Calculated properties

PBEsol run on Hf3ZrO (space group P1), neutral O interstitial, 30-atom cell, from the pure elements finished: defect formation enthalpy ΔHf = -5.46 eV